DFT results

Calculations on substitutional sodium on the gallium site in ZnInGaO4 (indium gallium zinc oxide) [No. 160] (ordered structure, -2 charge state) with HSE06 (partly with r2SCAN force constants) + T-matrix (remark: not checked against measurements; the defect's scattering is probably a little low; a charged defect's resonance can depend on the cell's size; the real, disordered material conducts heat much less well) yield a frequency of the lowest phonon-scattering resonance, sharp or broad, determined from scattering phase shifts of 2.4 THz.
Calculations on an In atom (neighbours O at 2.09, 2.10, 2.18, 2.21, 2.26 and 2.51 Å; nearest metal Zn at 2.96 Å; 6.87 Å from the defect) at an O vacancy holding one H (charge 0; as H on metal; the missing O was bonded to 3 In and 1 Ga; nearest metals Ga at 1.8 Å, In at 2.3 Å, In at 2.5 Å, In at 2.8 Å and In at 3.5 Å) in amorphous multicomponent oxide with In, Ga and Zn cations in a mole ratio of 10:1:1 with LAK on r2SCAN geometries (remark: a learned potential made the glass; it may ionize in a larger cell; this form is never the stable one in HSE06) yield a s contribution to the local spin moment in the PAW sphere of 0.005 electrons, a spin-up minus spin-down p occupancy of the atom's PAW sphere of 0.004 electrons and a d component of the site-projected spin magnetisation (PAW sphere) of 0.001 electrons.